Calculations on NbNiSi (F-43m) (on the lattice of MoNiSi) with DFT (PBEsol) yield a net magnetic moment μ of 0.00 Bohr magnetons per atom. Calculations on MoPb$_{2}$ (P6$_{2}$22) with DFT-LDA yield a minimum optical phonon frequency ω$_{min}$ at the Γ point (imaginary modes negative) of 51.20 cm^-1. With GFN1-xTB (tight binding), we obtain for SnSi3 (P-4m2) (remark: without LO-TO splitting) an ω$_{max}$(Γ) of 454 cm^-1. With r2SCAN meta-GGA, we obtain for ordered Ta$_{0.75}$Nb$_{0.25}$N (C2/m) a theoretical density of 13.48 g/cc, a nearest-neighbor distance averaged over all atoms of 2.206 Å, a cell length a of 10.24 Å, a lattice parameter b of 5.914 Å, a lattice parameter c of 7.607 Å and a β (conventional cell) of 132.3 degrees. With PET-OMAD-S (machine-learned potential), we obtain for Hg$_{2}$P$_{3}$Cl (C2/c) an average volume per atom of 21.5 Å^3/atom. With PBE+D3, we obtain for CuAu-ordered In$_{0.5}$Ga$_{0.5}$Sb (P-4m2) (+1.8% shear strain between [100] and [001]) a theoretical energy gap of 0.00 eV. When unstrained In0.5Ga0.5Sb (alloy, F-43m) is measured, the band gap is 0.43 eV. With DFT (PBE), we obtain for TaMoO$_{4}$ (P2$_{1}$/c) a formation energy from the elements of -2.10 eV/atom. Calculations on ordered Sn$_{0.25}$Si$_{0.25}$Ge$_{0.5}$ (I-42d) (-1% uniaxial strain along [001]) with GFN1-xTB (tight binding) yield an energy relative to the unstrained structure of 0.499 meV/atom and a uniaxial normal stress (compression negative) of -0.629 GPa. Calculations on InGaO$_{3}$ (Cm) (-1.6% uniaxial strain along [001]) with r2SCAN meta-GGA yield a reciprocal of the direction-averaged inverse hole effective mass of 1.857 m₀, an energy relative to the unstrained structure of 1.445 meV/atom and a uniaxial normal stress (compression negative) of -2.313 GPa. Calculations on AlB$_{5}$N$_{3}$P$_{3}$ (Amm2) with PET-OMat-S+D3(BJ) (machine-learned potential) (remark: without LO-TO splitting) yield an ω$_{max}$(Γ) of 1564 cm^-1. Calculations on Mg$_{2}$AsH (P4/mmm) with PW91 yield an average volume per atom of 16.5 Å^3/atom. Calculations on alpha-GeTe (-1.6% biaxial strain in the (0001) plane) with HSE06 hybrid DFT yield a theoretical minimum direct energy gap of 0.673 eV. With r²SCAN+D3(BJ)-ATM, we obtain for AgScP2O7 (I-4m2) (at 2.5 GPa) an average volume per atom of 10.3 Å^3/atom. With vdW-DF-cx, we obtain for MgSnO$_{3}$ (R32) an average electron effective mass of 0.26 m₀. With SevenNet-0 (machine-learned potential), we obtain for ordered Mg$_{0.5}$Zn$_{0.5}$Ga$_{2}$N$_{2}$F$_{2}$ (F-43m) an average volume per atom of 12.5 Å^3/atom. With DFT (PBEsol), we obtain for ordered In$_{0.8}$Al$_{0.2}$N (I4/mmm) a reciprocal of the direction-averaged inverse hole effective mass of 0.591 m₀.